Computed values

1. Gd2TiO5 (Pnma), (210) surface: r2SCAN+U (remark: with the H2O split) E_ads(H₂O) on a metal or metalloid ion -1.41 eV, adsorption energy difference (CO minus H₂O) at a metal or metalloid cation site 1.03 eV
2. rocksalt MnO, (1 0 0) surface plane: r2SCAN+U E_ads(H₂O) on a metal or metalloid ion -0.53 eV, E_ads(CO) on a metal or metalloid ion -0.26 eV, adsorption energy difference (CO minus H₂O) at a metal or metalloid cation site 0.27 eV